Within r²SCAN+rVV10, the (101) surface plane of Tl5Se2I (space group I4/mcm, no. 140) (top layer a half-occupied layer of Tl, then Se, from the bulk band edges) is found to have an electron affinity χ of 3.23 eV.
Within HSE06, the (110) surface plane of omeiite (OsAs2) (space group Pnnm, no. 58) (top layer As, then As and 2 Os, from the bulk band edges) is found to have an electron affinity χ of 4.68 eV.